Calculated properties

CsBeVS₃ (P2₁/m, monoclinic) by r²SCAN → magnetic moment 0.0 μ_B/atom
Ba₂Si(BF₄)₂F₆ (C2/m, monoclinic) by r²SCAN → magnetic moment 0.0 μ_B/atom
BiGeRuO₇ (C222₁, orthorhombic) by r2SCAN+rVV10 → magnetic moment 0.0 μ_B/atom
Ti5Co2Pd13 (C2/m) by r²SCAN → magnetic moment 0.1 μ_B/atom
Cu₂TlAs (I4̄2d, tetragonal) by r2SCAN+rVV10 → magnetic moment 0.0 μ_B/atom
LaGaAl (P6₃/mmc, hexagonal) by r²SCAN → magnetic moment 0.0 μ_B/atom
CaBi₂SiO₆ (Pna2₁, orthorhombic) by r²SCAN → magnetic moment 0.0 μ_B/atom
AlV₈N₉ (P6₃/mmc, hexagonal) by r²SCAN → magnetic moment 0.0 μ_B/atom
InAlSnO₄ (Pc, monoclinic) by r2SCAN+rVV10 → magnetic moment 0.0 μ_B/atom
Cs₁₅V(PO₄)₄Se₄ (I4̄, tetragonal) by r²SCAN → magnetic moment 0.0 μ_B/atom
Sc₂MoN (R3̄m, rhombohedral) by r²SCAN → magnetic moment 0.0 μ_B/atom
spinel LiCo₂O₄ by r²SCAN → magnetic moment 0.1 μ_B/atom
SrLa₂Al₂VO₉ (I4/mmm, tetragonal) by HSE06 (remark: the magnetic order is undecided) → magnetic moment 0.1 μ_B/atom
Mg2Be2ON2 (R-3m) by r2SCAN+rVV10 → magnetic moment 0.0 μ_B/atom
Ti3N (P6322) by r²SCAN → magnetic moment 0.0 μ_B/atom
FeS₂ (I4̄2d, tetragonal) by r2SCAN+rVV10 (remark: the magnetic order is undecided) → magnetic moment 0.0 μ_B/atom